Computed values

compound & space group & theory & result \\
\hline
PaON & No. 129 & the Bethe-Salpeter equation (on r²SCAN's bands) & Bethe-Salpeter binding energy E$_b$ of the first singlet exciton 0.184 eV; splitting between the lowest singlet and the lowest bright exciton 20 meV; total oscillator strength of the lowest bright exciton 0.13 per nm³; first bright exciton's oscillator strength in its most strongly absorbed polarisation 0.2 per nm³; ΔE$_{ST}$ 54.5 meV \\
Ba$_2$PdTiO$_6$ & No. 225 & the Bethe-Salpeter equation (on r²SCAN's bands) & Bethe-Salpeter binding energy E$_b$ of the first singlet exciton 0.146 eV; energy difference ΔE between the first non-dark singlet state and the lowest singlet state 64 meV \\
BaPtH₄ & C2/c, no. 15 & the Bethe-Salpeter equation (on r²SCAN's bands) & Bethe-Salpeter binding energy E$_b$ of the first singlet exciton 0.517 eV; splitting between the lowest singlet and the lowest bright exciton 0.000 meV; total oscillator strength of the lowest bright exciton 3.86 per nm³; first bright exciton's oscillator strength in its most strongly absorbed polarisation 11.6 per nm³; ΔE$_{ST}$ 584.4 meV \\
LiGe2SbO6 & C2/c & the Bethe-Salpeter equation (on r²SCAN's bands) & Bethe-Salpeter binding energy E$_b$ of the first singlet exciton 0.517 eV; splitting between the lowest singlet and the lowest bright exciton 10 meV; energy difference ΔE between the first non-dark singlet state and the lowest singlet state 10 meV; total oscillator strength of the lowest bright exciton 1.11 per nm³; first bright exciton's oscillator strength in its most strongly absorbed polarisation 3.3 per nm³; ΔE$_{ST}$ 476.2 meV \\